Calculated properties

crystal; case; theory; remark; E_seg at the most stable site (reference: most stable site in bulk Ir, negative = bound) [eV]
Mn at the Σ11 (113)[1-10] symmetric tilt grain boundary in fcc Ir; 1.17 solute atoms per nm²; DFT (PBEsol); the same calculation in r2SCAN missed its lab check; -0.05